- intermetallic MnCo2 [Fd-3m, #227]: DFT (PBEsol) magnetic moment 2.22 μB per atom
- intermetallic MnGa [P213, #198], under 5 GPa: DFT (PBEsol) magnetic moment 0.90 μB per atom
- Co3Ag2Ru3 [P3m1]: r2SCAN+rVV10 (remark: not the ground state) magnetic moment 0.87 μB per atom
- manganese rhodium antimonide (MnRh2Sb) [Fm-3m, #225], in the MnCo2Sb lattice: LDA (VWN) magnetic moment 1.05 μB per atom